According to r2SCAN+rVV10, In_6 on single-layer MoS2 (lowest flat-lying form) has a shortest intracluster In–In distance of 2.98 Å, a nearest-neighbour distance to surface S of 2.71 Å, a cluster net charge from Bader analysis of 1.07 e, a sum of the Hirshfeld spin moments of the cluster atoms of 0.0 μB and a cluster–support adhesion energy, E_adh (gas-phase cluster fixed in the adsorbed geometry as reference, positive for binding) of 2.83 eV.